Simulation summary

| Compound | Symmetry | Case | Functional | Remark | Result |
|---|---|---|---|---|---|
| beta-Ga2O3 | - | Cu_Ga, charge 0, spin 1, on the Ga site with 6 O at a mean 2.00 Å, about Cs symmetry, nucleus: O with 2 Ga at 1.83 Å and 1 Cu at 1.94 Å, 1.94 Å from the atom with the most spin | HSE06 | - | ¹⁷O Fermi contact term -39.0 MHz; uniaxial hyperfine constant b of the oxygen-17 nucleus (A∥ = a + 2b) -9.55 MHz; e²qQ/h for ¹⁷O 7.53 MHz; asymmetry parameter η 0.22; local spin population from Voronoi analysis 0.106 electrons; s-orbital spin population in the atom's PAW sphere 0.010 electrons |
| gas-phase ligand exchange Cu(hfac)(vtms) + AlH3 → CuH(vtms) + AlH2(hfac) | - | hfac: hexafluoroacetylacetonate, vtms: vinyltrimethylsilane, SiC5H12 | ωB97X-D3(BJ) | - | relative entropy ΔS of the singlet TS in step 2 of 2 at 298 K and 1 bar (separated reactants as zero) -173.9 J/(mol K); ΔE_ZPE (separated reactants → transition state of singlet step 2 of 2) 14.3 kJ/mol |
| lutetium-doped wurtzite Al0.67Sc0.33N (8.33% of cation sites) | - | stress-free, Al28Sc16Lu4N48 SQS supercell, one configuration | r2SCAN+rVV10 | - | volume per cation 23.87 Å^3; c/a 1.508; mean u parameter 0.3999 |
| intermediate in the aqueous cleavage of the Si-H bond of Si(GeH3)2(OH)-H (a cluster model of SiGe) by HF | - | 3 further explicit waters, etchant at 1 mol/L, associative path; at this point: adduct | ωB97M-V/SMD//B3LYP-D4 | - | bond order (Wiberg) of the Si–H linkage to the departing fragment 0.87; intrinsic atomic orbital (IAO) charge on the Si center 0.98 e; q_IAO(leaving H) -0.19 e; Wiberg bond index of the newly formed Si–F bond 0.36 |
| bare (100)-oriented germanium surface with asymmetric dimers in a primitive (2×2) pattern | - | Si atom (in C3H9Si; bonded to 3 C, and to Ge of the surface) of the adsorbed product of the step SiMe3(NMe2) → SiMe3* + NMe2*, adsorption density 0.78 nm⁻² | r2SCAN on r2SCAN+rVV10 geometries | the product may have lower forms | Si Bader charge (ground state) 2.34 e; QTAIM charge of Si in the presence of the core hole, including the hole's charge 1.25 e; extra electrons in the adsorbate's Bader volumes with the core hole relative to the ground state (overestimate of charge transfer) 0.76 |
| the reaction SiO* → O* + Si* on Al/Sc-terminated Al3Sc(111) | - | - | RPBE//rev-vdW-DF2 | not checked against measurements | reaction energy E_rxn, non-interacting separate adsorbates -1.29 eV |
| amorphous SiO2 with an amorphous HfO2 overlayer | - | Si atom (bonded to 3 O at 1.69 to 1.78 Å; 1.5 Å from the defect's centre; 2.1 Å into the amorphous SiO2 from the interface) at an O vacancy (charge -1; spin moment 1 μB; 3.1 Å into the amorphous SiO2 from the interface) in a stack | PBEsol ΔSCF on HSE06 geometries | atoms' shifts narrowly missed their lab check; one small model of the interface; the frozen core made Si's shifts 12% too large in test molecules | final-state term of ΔE_B(Si 2p) relative to the same atom in the defect-free model -0.74 eV |
| MoCl2(OH) → MoCl(OH) + Cl (gas phase) | - | - | B2GP-PLYP-D3(BJ)//ωB97X-D3(BJ) | not checked against measurements | bond cleavage energy at 0 K 4.18 eV |
| Al3V | I4/mmm | Al vacancy, the 4d Al site, D022 structure | r2SCAN + dilute-defect thermodynamics | not checked against measurements; its electronic state is unsure | low-T effective defect formation energy, E_f^eff, for the on-stoichiometry crystal 2.16 eV |
| gaseous Mo(OMe)⁻ | - | quintet, anion of: methoxomolybdenum | ωB97X-D3(BJ) | - | Mo–O interatomic distance 1.971 angstrom |
| amorphous oxide with a metal composition of In:Ga:Zn = 1:4:1 | - | O atom (bonded to 3 Ga; 3.53 Å from the defect) at interstitial H (charge +1; as a hydroxyl; nearest metals Ga at 2.4 Å, Ga at 2.6 Å, In at 2.6 Å, Ga at 2.8 Å and Ga at 2.9 Å) | HSE06 on r2SCAN geometries | such values missed their lab check; a learned potential made the glass; includes a lasting rearrangement of the glass | ¹⁷O quadrupolar coupling constant C_Q 6.72 MHz |
| gas-phase reaction e + SnF(NH2)2 → Sn(NH2)2 + F⁺ + 2e | - | - | ωB97M-V//ωB97X-D3(BJ) | not checked against measurements | 0 K thermochemical threshold energy 20.56 eV |
| the Σ57 (558)[1-10] symmetric tilt grain boundary in bcc Mo | - | - | r2SCAN | - | maximum interstitial hole radius (hole center to nearest nucleus) 2.09 angstrom |
| clean Ru(0001) surface | - | reaction [C2H3O2]* + Ru(cymene)(chd) → [C2H3O2]Ru(cymene)* + chd (Ru(cymene)(chd) = (1,3-cyclohexadiene)(p-cymene)ruthenium) at a full inhibitor layer of acetic acid (bound by AcOH → C2H3O2* + ½ H2; 7.6 per nm²), less one molecule per cell,, 1.57 nm² supercell | r2SCAN+rVV10 | not checked against measurements | reaction energy between isolated reactants and isolated products 2.46 eV |
| amorphous indium zinc oxide with an atomic In:Zn ratio of 1:2 | - | Zn atom (neighbours O at 1.88, 1.90 and 1.97 Å; H at 1.66 Å; nearest metal Zn at 2.77 Å; 1.66 Å from the defect) at interstitial H (charge 0; as H on metal; nearest metals Zn at 1.7 Å, In at 2.2 Å, Zn at 2.3 Å, Zn at 2.7 Å and In at 3.2 Å) | HSE06 on r2SCAN geometries | a learned potential made the glass; the structure isn't a minimum in HSE06; the isotropic part lacks core polarization; this form is never the stable one in HSE06 | contact hyperfine coupling to the Zn-67 nucleus -58.8 MHz; ⁶⁷Zn hyperfine tensor eigenvalue closest to zero -32.2 MHz; intermediate-magnitude principal component of the zinc-67 hyperfine interaction -65.6 MHz; principal ⁶⁷Zn hyperfine coupling constant of largest magnitude -78.7 MHz |
| amorphous InGaZnO4 film surface with an areal OH density of 6.9/nm² | - | reaction [C6H5N]H* + Hf(NMe2)4 → [C6H5N]Hf(NMe2)3* + HNMe2 (Hf(NMe2)4 = tetrakis(dimethylamido)hafnium) at a full inhibitor layer of aniline (bound by aniline + OH* → C6H6N* + H2O; 4.3 per nm²), in-plane cell area 1.16 nm², pressure of the gas 10 Pa | transition-state theory on optB88-vdW//r2SCAN+rVV10 | not checked against measurements; a higher saddle may lie on the way; from a constrained structure, not a true saddle; one patch of a glass that a learned potential made; the slab has a lower form; with estimated vibrations | log₁₀ of the net reaction rate per surface site (s⁻¹) at 150 °C, side reactions ignored -30.4; log₁₀ of the net reaction rate per surface site (s⁻¹) at 250 °C, side reactions ignored -25.7; log₁₀ of the net reaction rate per surface site (s⁻¹) at 350 °C, side reactions ignored -22.5 |